Within DD-RSH-CAM, O vacancy in Au2(SeO3)2(SeO4) (Cmc21) (site 4a at 0 0.29 0.81) (remark: further charges may be stable) is found to have a (2+/0) transition level above the valence band of 1.66 eV and a (2+/0) transition level below the conduction band of 2.32 eV.
Within HSE06, the V_Al defect in Ca₃Al₂Si₃O₁₂ garnet is found to have a (-/3-) transition level above the valence band of 2.29 eV and a (-/3-) transition level below the conduction band of 4.77 eV.
The Geᵢ defect in α-GeTe (R3m) was studied in DD-RSH-CAM, where its (2+/0) transition level above the valence band equals 0.12 eV, its (2+/0) transition level below the conduction band equals 0.44 eV, its (0/-) acceptor level above the valence band equals 0.47 eV and its (0/-) acceptor level below the conduction band equals 0.09 eV.
Within r²SCAN with HSE06 band edges, interstitial O in WMoO6 (Amm2) is found to have a (4+/3+) transition level above the valence band of 0.30 eV.
Within r²SCAN with HSE06 band edges, the Nb_Th defect in ThOSe (P4/nmm) is found to have a (+/0) donor level above the valence band of 0.50 eV and a (0/-) acceptor level below the conduction band of 0.28 eV.
Within r²SCAN with HSE06 band edges, the W_Nb defect in CuNb₃O₈ (P2₁/c) (site 4e at 0.25 0.75 0.42) (remark: further charges may be stable) is found to have a (+/0) donor level above the valence band of 1.43 eV and a (+/0) donor level below the conduction band of 0.35 eV.
The Cl_O defect in In₃PO₄ (P6₃) (site 6c at 0.13 0.55 0.62) was studied in HSE06, where its (+/-) transition level above the valence band equals 0.58 eV and its (+/-) transition level below the conduction band equals 0.61 eV.
The Ca_Na defect in NaCaSiO₃(OH) (P2₁) was studied in HSE06, where its (+/-) transition level above the valence band equals 4.82 eV and its (+/-) transition level below the conduction band equals 1.47 eV.
Within r²SCAN with HSE06 band edges, the Fe_Ga defect in GaAl₂N₃ (Cc) is found to have a (2+/+) double donor level above the valence band of 0.37 eV.
Within HSE06, Si vacancy in chalcopyrite MgSiAs2 (I-42d) is found to have a (2-/3-) triple acceptor level above the valence band of 1.75 eV and a (2-/3-) triple acceptor level below the conduction band of 0.07 eV.
The Ti_Sr defect in Sr₂TiO(PO₄)₂ (Cc) (site 4a at 0 0.38 0.5) was studied in DD-RSH-CAM (remark: further charges may be stable), where its (2+/+) double donor level above the valence band equals 2.79 eV, its (2+/+) double donor level below the conduction band equals 3.76 eV and its (+/0) donor level below the conduction band equals 1.39 eV.
V_O-V_O in quartz-type GeO₂ was studied in PBE0, where its (0/-) acceptor level above the valence band equals 5.66 eV and its (-/2-) double acceptor level above the valence band equals 5.86 eV.